## Al31BSb16P16 in C2, (10-1) surface
DFT-r2SCAN results
E_surf: 1.01 J/m²

## Ni₄ScSb₃O₁₂ in P1, (011) slab
r²SCAN+U+rVV10 results
remark: may be polar
E_surf: 1.21 J/m²

## BaAg₂SnTe₄ in I222, (031) slab
DFT-r2SCAN results
E_surf: 0.29 J/m²

## Nd₂CuGe₃ in Fmmm, (113) slab
DFT-r2SCAN results
E_surf: 1.14 J/m²